formula	symmetry	system	theory	remark	equilibrium activation energy of diffusion by Sc vacancies, from its most stable site (Sc-rich) [eV]	equilibrium activation energy of diffusion by Al vacancies, from its most stable site (Sc-rich) [eV]	equilibrium activation energy of diffusion by Sc vacancies, from its most stable site (Al-rich) [eV]	equilibrium activation energy of diffusion by Al vacancies, from its most stable site (Al-rich) [eV]
ScAl	Pm-3m	Nb dissolved, chemical-potential range limited by precipitation of the pure elements or by vacancies forming spontaneously, without other compounds as competing phases	r2SCAN	this method missed its lab check; this route is in doubt	4.56	3.53	1.77	4.68